Calculated properties

Calculations on Cr2 Hf1 N4 W1 (P3m1) (-2% isotropic strain within the (0001) plane) with GGA-PBEsol (remark: doubtful) yield a density of states within about 0.4 eV of the Fermi level of 0.482 states/eV per atom, an energy relative to the unstrained cell of 16.86 meV/atom and a mean in-plane stress, positive in tension of -14.56 GPa.

With WC, we obtain for a 2D slab of S2 W1 an electron affinity of 3.81 eV.

With PET-OMat-S (machine-learned potential), we obtain for Sn3N4 (I-43d) a shear modulus (Hill average) of 43.47 GPa, a Young's modulus (Hill average) of 112.4 GPa, an elastic constant C11 of 114.3 GPa, an elastic constant C12 of 78.76 GPa and an elastic constant C44 of 77.91 GPa. As measured, Sn3N4 (γ, spinel, Fd-3m) has a shear modulus of 64 GPa (nanoindentation).

Calculations on Cr1 Nb1 Se4 (Cmmm) with r²SCAN yield a density of states within about 0.2 eV of the Fermi level of 0.362 states/eV per atom, a spin polarisation near the Fermi level of 52.26 % and a largest spin moment on one atom of 2.818 μB.

With GGA-PBEsol, we obtain for Al1 Ga1 O8 Sc2 Si1 (Cm) a volume of 10.4 Å³ per atom.

With GGA-PBEsol, we obtain for cuprite (Cu2O) (+0.75% isotropic strain within the (001) plane) an energy relative to the unstrained cell of 0.174 meV/atom and a mean in-plane stress, positive in tension of 0.317 GPa.

With GGA-PBE, we obtain for Co2 Cu1 Pd1 (P4mm) a magnetic moment of 0.90 μB per atom.

With PET-OMAD-S+D3(BJ) (machine-learned potential), we obtain for C1 Ge1 (P6_3/mmc) a volume of 17.2 Å³ per atom.